First-principles data

Crystal, Symmetry, System, Theory, Result
Mg4ZnHgAs4, "P3m1, #156", -4.5% uniaxial strain along [0001], r2SCAN, optical absorption threshold at 10 per micron 1.712 eV; power reflection coefficient at 589 nm 40.28 %; n at 589 nm 4.157; extinction coefficient κ (λ = 589 nm) 1.117; n at 193 nm 1.145; extinction coefficient κ (λ = 193 nm) 2.593
Mn3NiAl4, Pmmm, -, PBEsol, N(E) within ~0.2 eV of EF 0.795 states/eV per atom; spin polarisation near the Fermi level -66.98 %; highest spin moment of any atom 1.964 Bohr magnetons
NbNO2F6, "C2/m, #12", at 1.5 GPa, LDA, theoretical minimum vertical band gap 3.811 eV
TaV2Ge2, "P4/mbm, #127", -, PBEsol, mean atomic volume 15 Å3/atom